{"formula": "BaPbMn2O6", "sg": "P63/mmc", "xc": "GGA-PBE", "computed least direct gap [eV]": 1.47}
{"formula": "AlPO4", "sg": "Cmcm", "xc": "HSE", "computed least direct gap [eV]": 7.37}
{"formula": "H6 Na1 Rh1", "sg": "Amm2, No. 38", "xc": "r²SCAN", "computed least direct gap [eV]": 1.05}
{"formula": "Cu1 Ga2 N4 P1", "sg": "I-4, No. 82", "xc": "r²SCANh", "computed least direct gap [eV]": 2.47, "density [g/cm³]": 5.83}
{"formula": "Gd2 O1 Se2", "sg": "Pnma, No. 62", "xc": "r²SCAN", "computed least direct gap [eV]": 1.98}
{"formula": "Ag1 B1 O4 Si1", "sg": "R-3m, No. 166", "xc": "HSE", "computed least direct gap [eV]": 4.16}
{"formula": "Au1 F2 Rb1", "sg": "R-3m, No. 166", "xc": "HSE", "computed least direct gap [eV]": 5.37}
{"formula": "Mg1 S4 Ta2", "sg": "Pmma, No. 51", "xc": "HSE", "computed least direct gap [eV]": 1.32}
{"formula": "Cd5 Cl2 Hg2 S6", "sg": "Imm2, No. 44", "xc": "r²SCAN+rVV10", "computed least direct gap [eV]": 1.56}
{"formula": "Ba2ZrGeO6", "sg": "P63/mmc", "xc": "HSE", "computed least direct gap [eV]": 5.19}
{"formula": "Li3Lu5O9", "sg": "Pc", "xc": "HSE", "computed least direct gap [eV]": 5.93, "density [g/cm³]": 8.11, "energy above competing phases [meV/atom]": 40}
{"formula": "LiAg2AlF6", "sg": "Fm-3m", "xc": "r²SCAN", "computed least direct gap [eV]": 3.25}